Calculated properties

The point defect Zn<sub>i</sub> in Ga1 In1 O4 Zn1 in P2/m, no. 10 (Ga and Zn ordered in rows, charge +2, on the In site with 6 O at 2.17 to 2.23 Å, atom: Zn with 4 O at 1.93 to 1.94 Å, 1 In at 2.47 Å, 2 Zn at 2.67 Å and 1 Ga at 2.71 Å, part of the defect) was studied in PBEsol ΔSCF on r²SCAN geometries (remark: such values missed their lab check, which had only other elements; metastable, as the same atoms form a lower defect), where its ΔE<sub>B</sub>(Zn 2p) relative to the perfect crystal equals 1.35 eV.